Computed values

Crystal & Space group & Theory & Result \\
\hline
Ag$_3$AuNi$_2$ & P4/mmm & HISS & net spin moment 0.35 μB per atom \\
ordered GeS$_{0.25}$Se$_{0.5}$Te$_{0.25}$ & Cmmm & PBEsol & lowest zone-center optical phonon frequency (negative if imaginary) -87.77 cm^-1 \\